Calculated properties

r2SCAN+rVV10 run on CsRbMgCd2Te4 (space group Pbam), (011) surface finished: surface energy = 0.35 J m⁻²